Computed values

Within rVV10, TeSe₂ (space group C2, No. 5) (remark: doubtful: it relaxed to a cell whose proportions differ from the given one's by over 8%; without LO-TO splitting) is found to have a highest zone-center phonon of 167 cm⁻¹.

Within PBEsol, BaN₂ (space group C2/c, No. 15) is found to have a lowest optical phonon at the zone centre (negative if imaginary) of 89.08 cm⁻¹.